1. ZnAl₂S₄ [I4̄]: r2SCANh computed E_g (direct) 4.36 eV, volumetric mass density 2.82 g/cc, signed distance to the hull of all other phases (positive above) -24 meV/atom; vs measured: ZnAl2S4 (wurtzite, P63mc): density = 2.727 g/cm³ (prepared at 1100 C, X-ray diffraction)
2. Hg(NO3)2 [P21/c]: r2SCAN+rVV10 computed E_g (direct) 3.16 eV
3. NaGeIO₆ [P312]: HSE06 computed E_g (direct) 4.76 eV
4. AgHgSBr [Pmma]: HSE06 computed E_g (direct) 2.69 eV
5. NbReTe [F4̄3m]: HSE06 computed E_g (direct) 1.38 eV
6. Cs₃BiF₆ [Fm3̄m]: HSE06 computed E_g (direct) 6.06 eV
7. LiSbO₃ [C2/m]: HSE06 computed E_g (direct) 4.97 eV, volumetric mass density 5.05 g/cc
8. RbNaFe₂O₄ [P2₁]: r2SCAN computed E_g (direct) 2.52 eV